When orthorhombic V-Mo-Mn-Fe compound V4Mo2MnFe [Pmm2] is calculated with PET-OMat-S (machine-learned potential), the G_VRH is 83.96 GPa, the Hill-averaged Young's modulus is 222.3 GPa, the max. Γ phonon freq. (computed cell) is 311.0 cm-1, the excess enthalpy over a mechanical mixture of Pmma V2MoMn and Pmma V2MoFe is -2.179 meV per atom, the ν (Hill average) is 0.324 and the polycrystalline P-wave velocity is 6.367 km s⁻¹. We ran PET-OMat-S (machine-learned potential) on monoclinic W-Co-Pt compound W2Co3Pt4 [C2/m] and found that its G_VRH is 109.5 GPa, its Hill-averaged Young's modulus is 285.5 GPa, its ν (Hill average) is 0.304, its polycrystalline P-wave velocity is 4.714 km s⁻¹, its polycrystalline transverse sound velocity is 2.503 km s⁻¹ and its Debye temperature from elastic constants is 345.6 K. We ran PET-OMat-S (machine-learned potential) on Ca4Au3Bi [R-3m] and found that its G_VRH is 20.20 GPa, its Hill-averaged Young's modulus is 52.27 GPa, its C11 is 74.75 GPa, its C12 is 31.34 GPa, its C13 is 30.13 GPa and its C33 is 53.16 GPa. When orthorhombic Hf3Ru2NiGa2Al [Amm2] is calculated with PET-OMat-S (machine-learned potential), the G_VRH is 56.42 GPa, the Hill-averaged Young's modulus is 150.4 GPa, the max. Γ phonon freq. (computed cell) is 295.3 cm-1, the ν (Hill average) is 0.333, the polycrystalline P-wave velocity is 4.567 km s⁻¹ and the polycrystalline transverse sound velocity is 2.285 km s⁻¹.